Q: What does RPBE//rev-vdW-DF2 give for the reaction CH3NCH2O* → CH3NCH2* + O* on Cu(111) (remark: not checked against measurements)?
A: The reaction energy (each species adsorbed separately) is 0.04 eV.

Task: estimate the PBEsol on rescaled r2SCAN geometries result for an unsupported (100) film with a thickness of 0.72 nm, made of Al1 Ni1 in Pm-3m (5 atomic layers, Al-terminated on both sides, ordered O adlayer of 6.1 atoms/nm² on the top surface, T = 300 K, transport along [011]) (remark: not checked against measurements).
Answer: ballistic conductance per width (Fermi level shifted by -0.2 eV) 7.75 G₀/nm, ballistic conductance per width (Fermi level shifted by -0.1 eV) 7.79 G₀/nm, ballistic conductance per width (Fermi level shifted by +0.1 eV) 9.35 G₀/nm and ballistic conductance per width (Fermi level shifted by +0.2 eV) 9.23 G₀/nm

Task: estimate the harmonic transition-state theory on RPBE//rev-vdW-DF2 result for the reaction AlH3(N(CH3)3)* → AlH2(N(CH3)3)* + H* on Al-terminated θ-CuAl2(001) precovered with 21.9 Cu per nm² (surface cell area 1.46 nm²) (remark: the layer has a lower arrangement that the search missed; the barrier may be far too high, as the path may not begin at the reactant's lowest pose; the surface itself rearranges; counts from the reactant's rearranged layer; the top may be too high, as its layer is in a higher form than the reactant's; the layer is metastable; may be too fast, as any rise to the separated fragments isn't counted).
Answer: log10 of the reaction probability per collision from the gas (300 °C) -0.8

Task: estimate the rev-vdW-DF2 result for HF on O-precovered Ru(0001) (quarter monolayer, hcp hollows, 2×2 periodicity) (undissociated, 0.99 molecules/nm²) (remark: not checked against measurements).
Answer: adsorption energy (negative if bound) -0.39 eV

Q: What does DD-PBE0 give for fluorine interstitial defect in a-In-Ga-O, In/Ga = 2/1 (site occupied as fluoride at defect charge -1, In cations 2.25, 2.25 and 2.42 Å from F, electron chemical potential at the CBM, ½F2 reference state) (remark: a learned potential made the glass; not checked against measurements; one site in one model)?
A: The formation energy (charge -1) is -3.38 eV.

Task: estimate the r2SCAN+rVV10 result for (101)-oriented α-cristobalite SiO2 with a starting surface fluorine density of 4.9 atoms/nm² and HF then adsorbed to 4.9 molecules/nm² (1.63 nm² surface cell) (remark: a rebuilt layer, which a real surface needn't reach; from a provisional projection).
Answer: mean H-O ICOHP (added H bonded to 1 O) -9.13 eV and mean H-O bond order ICOBI (added H bonded to 1 O) 0.75

Q: What does r2SCAN give for the Σ53 (6-41)[11-2] symmetric tilt grain boundary in bcc Ta (remark: this method missed its lab check; may depend on the cell's size)?
A: The grain boundary energy is 1.459 J/m² and the excess volume per area is 0.20 Å.

Task: estimate the r2SCAN result for an O atom (bonded to 2 In, 1 Ga and 1 Zn; 3.37 Å from the defect) at an O vacancy (charge +2; the missing O was bonded to 1 In, 1 Ga and 1 Zn; nearest metals Zn at 2.4 Å, In at 2.9 Å, Ga at 3.2 Å, Ga at 3.3 Å and Ga at 3.4 Å) in non-crystalline In–Ga–Zn oxide with [In]:[Ga]:[Zn] = 1:3:2 (remark: such values missed their lab check; a learned potential made the glass).
Answer: quadrupole coupling C_Q of ¹⁷O 3.34 MHz and field-gradient asymmetry η 0.78

Q: What does r2SCAN with HSE06 band edges give for a magnesium interstitial defect (Mg_i) in YAG (Y3Al5O12) in Ia-3d (under the most favourable growth conditions for the dopant, Δμ_Mg = -0.41 eV relative to the elemental phase) (remark: a lower state may be missing; not checked against measurements)?
A: The formation energy with Fermi level at valence band top (charge +2) is -5.13 eV and the formation energy with Fermi level in mid gap is 1.13 eV.

Q: What does transition-state theory on rev-vdW-DF2//r2SCAN+rVV10 give for the reaction Si-H* + PCl3 → Si-PCl2* + HCl on Si(110):H with one Si–H bond per top-layer atom (surface cell area 1.25 nm², p = 10 Pa) (remark: this method missed its lab check on sticking probabilities; with estimated vibrations)?
A: The log10 of the rate constant of the reaction from the adsorbed state in s⁻¹ (250 °C) is -4.2.

Task: estimate the r2SCAN result for an O atom (bonded to 2 In and 1 Ga; 3.50 Å from the defect) at interstitial H (charge +1; as a hydroxyl; nearest metals Ga at 2.4 Å, Ga at 2.6 Å, Zn at 2.6 Å, Zn at 2.9 Å and Ga at 3.0 Å) in underdense amorphous InGaZnO4 of density 5.53 g/cm³ (remark: such values missed their lab check; a learned potential made the glass).
Answer: quadrupole coupling C_Q of ¹⁷O 5.55 MHz and field-gradient asymmetry η 0.59

Task: estimate the r2SCAN+rVV10 result for the reaction Si-CH3 + HCl → Si-Cl + CH4 of one molecule with one Si-CH3 bond in carbon-doped oxide (SiCOH) with one CH3 per Si (amorphous Si22C22O33H66 model) (attack at the Si of one SiO2C2 unit, 1.85 Å bond picked for low saddle-point energy, leaving C attached to 3 H and 1 Si at 111°, 111° and 113° to this bond) (remark: this method missed its lab check on reaction energies; the glass is a bond-switching model).
Answer: reaction energy (from the free gas and the empty glass, with the by-product removed to the gas, negative if favourable) -1.16 eV